{"compound": "CePd2Al3In5", "space_group": "Cm", "method": "PET-OMat-S (machine-learned potential)", "E_f [eV/atom]": -0.36}
{"compound": "triclinic Ag₄Cu₅", "space_group": "P1̄, No. 2", "method": "GGA-PBEsol", "E_f [eV/atom]": 0.10}
{"compound": "monoclinic Al₆N₂P₃As", "space_group": "Cm, No. 8", "system": "neutral P-site vacancy (site 2 of 3), 36-atom cell, from the pure elements", "method": "DFT-LDA", "remark": "doubtful: it includes the strain energy of another functional's geometry", "formation enthalpy [eV]": 3.13}
{"compound": "Cr2RhN", "space_group": "R3m", "system": "(11-20) surface, 6.7 Å film", "method": "GGA-PBEsol", "remark": "doubtful", "surface energy σ [J/m2]": 2.86}